DFT (r2SCAN) run on YZr2Ni9 (P4/mmm), neutral Y vacancy, 48-atom cell (remark: doubtful) finished: DOS within ~0.4 eV of EF = 0.598 states/eV per atom
DFT (r2SCAN) run on TaV2Ge6 (tantalum vanadium germanide) (C222, #21), molybdenum substituting for vanadium, 1 in 8 finished: length of lattice vector a = 4.878 Å, cell length b = 8.386 Å, unit cell dimension c = 6.629 Å, average bond length at the dopant site (10 nearest neighbors) = 2.743 Å, per-atom volume change ΔV/V0 = 0.360 %
r2SCAN+rVV10 run on Ni2Se3 (nickel selenide) (R-3c, #167) finished: cell volume per atom = 17.1 Å^3/atom
hybrid DFT (HSE06) run on Cu2GeS3 (Cmc21), (010) surface, 9.6 Å film finished: E_vac − E_VBM = 5.72 eV
DFT (r2SCAN) run on intermetallic Mg6PtAg2 (10-10) (P-3m1, #164), 16.2 Å film finished: avg. NN distance rNN = 2.727 Å, shortest interatomic distance = 2.616 Å
hybrid DFT (HSE06) run on SrCoAsO6 (P312), (11-20) surface, 4.9 Å film finished: net spin moment = 0.22 μ_B/atom
DFT (PBEsol) run on intermetallic Ru3Ir2Co5 (P3m1, #156), iron substituting for cobalt (site 1 of 5), 20% Fe finished: DOS within ~0.4 eV of EF = 1.123 states/eV per atom, spin polarization near EF = -15.20 %, largest on-site spin moment = 2.600 Bohr magnetons
DFT (r2SCAN) run on Mn3CrCo4Ge4 (manganese chromium cobalt germanide) (C2/m, #12) finished: average distance d_avg from Mn to the 14 nearest atoms = 2.694 Å, average distance d_avg from Cr to the 14 nearest atoms = 2.697 Å
DFT (r2SCAN) run on ordered Ge2.5Si1.5C (100) (Imm2, #44), 5.4 Å film (remark: doubtful: the cells may differ in a second way, such as a distortion that only some of them made, so their differences needn't come from the stated change) finished: separation of the film's two opposite outermost atomic planes = 5.364 Å
DFT (r2SCAN) run on intermetallic Fe2Co (I4/mmm, #139) finished: DOS within ~0.2 eV of EF = 0.339 states/eV per atom, Fermi-surface average of vF = 6.125 10⁵ m/s, spin polarization near EF = -23.91 %, largest on-site spin moment = 2.941 Bohr magnetons
DFT-LDA run on ordered Mg0.6Zn0.4 (Immm, #71) finished: cell volume per atom = 18.1 Å^3/atom
r2SCAN+rVV10 run on ordered W0.25Mo0.75S1.5Te0.5 (P-6m2, #187), neutral vacant molybdenum site (next to 6 S), 36-atom cell finished: average outward displacement of the defect's nearest neighbors = 0.053 Å, displacement d_max of the most displaced host atom = 0.329 Å
DFT (r2SCAN) run on Al3PAs2 (10-10) (P63mc, #186), 6.9 Å film finished: calculated Eg^dir = 2.224 eV
DFT (PBEsol) run on intermetallic ScIrGa2 (P21/m, #11) finished: bulk modulus B = 131 GPa
DFT (r2SCAN) run on YH6Cu3O6Cl3 (P-3m1, #164), sulfur substituting for chlorine (14-fold site), 1 in 6 (remark: not the ground state; doubtful) finished: largest on-site spin moment = 0.699 Bohr magnetons
DFT (PBEsol) run on intermetallic MgV5Ru6, (001)-oriented film, about 13 Å thick ({110} on the underlying cubic axes), with Fe for the outermost Ru (remark: doubtful) finished: net spin moment = 0.07 μ_B/atom